| Crystal | Symmetry | System | Method | Calculated bandgap [eV] |
|---|---|---|---|---|
| MgSnSi2O6 | R3 | sheet, 1 layer | HSEsol | 4.6 |
| tetragonal SrRbCl₂Br | P4/mbm | - | r²SCAN | 5.4 |
| Fr$_{2}$Te$_{3}$ | Cmc2$_{1}$ | (110) surface, slab thickness = 13.9 Å | HSE12 | 1.8 |
| Hf2ZrAuN | P4/mmm | - | HSE06 | 0.0 |